Simulation summary

Task: estimate the DFT (PBE) result for ordered In0.75Ga0.25 [Cmmm, #65] ((100) plane strained biaxially by -4.5%).
Answer: density of states within about 0.2 eV of the Fermi level 0.455 states/eV per atom and mean Fermi velocity 10.93 10⁵ m/s

Q: What does vdW-DF give for tetragonal Pt2Si ((110) plane strained biaxially by +3.6%)?
A: The density of states within about 0.2 eV of the Fermi level is 0.298 states/eV per atom, the mean Fermi velocity is 9.459 10⁵ m/s, the energy relative to the unstrained cell is 45.32 meV/atom and the mean in-plane stress, positive in tension is 11.07 GPa.

Q: What does DFT-LDA give for Mn2Ni4HgGe [R-3m, #166]?
A: The density of states within about 0.2 eV of the Fermi level is 0.655 states/eV per atom, the spin polarisation near the Fermi level is -18.46 % and the largest spin moment on one atom is 3.107 μB.

Q: What does r2SCAN meta-GGA give for Co6PtNi [P-6m2] (+2% uniaxial strain along [11-20])?
A: The density of states within about 0.2 eV of the Fermi level is 0.546 states/eV per atom, the spin polarisation near the Fermi level is -52.35 % and the largest spin moment on one atom is 1.914 μB.

Q: What does DFT (PBEsol) give for NbWSe4 [P-6m2, #187] ((0001) plane strained biaxially by -1.2%)?
A: The density of states within about 0.2 eV of the Fermi level is 0.459 states/eV per atom.

Task: estimate the DFT (PBEsol) result for CoRuAl2 [Fm-3m, #225] (remark: doubtful).
Answer: density of states within about 0.2 eV of the Fermi level 0.525 states/eV per atom

Task: estimate the LAK result for Si2CGe [P3m1, #156] (ε_[0001] = -1.2%, uniaxial).
Answer: density of states within about 0.2 eV of the Fermi level 0.116 states/eV per atom, energy relative to the unstrained cell 2.271 meV/atom and uniaxial stress, positive in tension -3.946 GPa

Task: estimate the DFT (PBEsol) result for NiCd3 [Pm-3m] (on the lattice of PdCd3).
Answer: density of states within about 0.2 eV of the Fermi level 0.431 states/eV per atom, mean Fermi velocity 8.721 10⁵ m/s and largest spin moment on one atom 0.000 μB

Task: estimate the DFT-LDA result for LiMg [P4/mmm, #123] (at the lattice parameters of LiBi).
Answer: density of states within about 0.2 eV of the Fermi level 0.429 states/eV per atom and mean Fermi velocity 9.329 10⁵ m/s

Task: estimate the DFT (PBEsol) result for murashkoite (FeP) ((001) plane strained biaxially by +4.5%) (remark: doubtful).
Answer: density of states within about 0.2 eV of the Fermi level 0.345 states/eV per atom

Task: estimate the r2SCAN meta-GGA result for Sc2AgSn [F-43m, #216].
Answer: density of states within about 0.2 eV of the Fermi level 1.565 states/eV per atom and mean Fermi velocity 1.592 10⁵ m/s

Q: What does rev-vdW-DF2 give for W3ZrSi5 [Cm, #8]?
A: The density of states within about 0.2 eV of the Fermi level is 0.397 states/eV per atom.

Task: estimate the r2SCAN meta-GGA result for PdPt2NiSi4 [Pm, #6] (at a pressure of 8 GPa).
Answer: density of states within about 0.2 eV of the Fermi level 0.246 states/eV per atom

Q: What does r²SCAN+D3(BJ) give for ZrMoS4 [Cm, #8] (at the lattice parameters of TiMoS4)?
A: The density of states within about 0.2 eV of the Fermi level is 0.433 states/eV per atom.

Task: estimate the revPBE result for ZrAs [F-43m, #216].
Answer: density of states within about 0.2 eV of the Fermi level 0.717 states/eV per atom, mean Fermi velocity 4.182 10⁵ m/s and energy relative to the P63/mmc structure 679.6 meV/atom

Q: What does DFT (PBEsol) give for TaWN2 [P3m1, #156]?
A: The density of states within about 0.2 eV of the Fermi level is 0.784 states/eV per atom and the mean Fermi velocity is 2.571 10⁵ m/s.

Task: estimate the PW91 result for Co3RuGeSi3 [R3].
Answer: density of states within about 0.2 eV of the Fermi level 0.572 states/eV per atom, spin polarisation near the Fermi level -53.80 % and largest spin moment on one atom 0.298 μB

Q: What does r2SCAN meta-GGA give for ZrTa2C3 [P-3m1, #164] (+2.4% [0001] uniaxial strain, lateral dimensions fixed)?
A: The density of states within about 0.2 eV of the Fermi level is 0.284 states/eV per atom, the energy relative to the unstrained cell is 11.02 meV/atom and the uniaxial stress, positive in tension is 12.53 GPa.

Q: What does rVV10 give for Ga2B2N3P [P3m1, #156]?
A: The density of states within about 0.2 eV of the Fermi level is 0.231 states/eV per atom.

Task: estimate the DFT (PBE) result for ordered Hf0.75Zr0.25N [Cmmm, #65].
Answer: density of states within about 0.2 eV of the Fermi level 0.326 states/eV per atom, shear modulus (Hill average) 153.6 GPa, Young's modulus (Hill average) 386.0 GPa, Poisson's ratio (Hill average) 0.257, longitudinal speed of sound in a polycrystal 6.245 km/s and transverse speed of sound in a polycrystal 3.573 km/s

Task: estimate the DFT-LDA result for WNbS4 [P-6m2, #187] (at the lattice parameters of WReS4).
Answer: density of states within about 0.2 eV of the Fermi level 0.409 states/eV per atom

Q: What does rSCAN give for ordered W0.5Mo0.5N [P-3m1, #164] (ε_[0001] = +1.5%, uniaxial)?
A: The density of states within about 0.2 eV of the Fermi level is 0.447 states/eV per atom and the mean Fermi velocity is 7.403 10⁵ m/s.

Q: What does r²SCAN+rVV10 give for PbGe [R-3m, #166]?
A: The density of states within about 0.2 eV of the Fermi level is 0.535 states/eV per atom and the mean Fermi velocity is 7.719 10⁵ m/s.

Q: What does r²SCAN+rVV10 give for Ni3Sn2Bi2 [Cm, #8]?
A: The density of states within about 0.2 eV of the Fermi level is 0.405 states/eV per atom.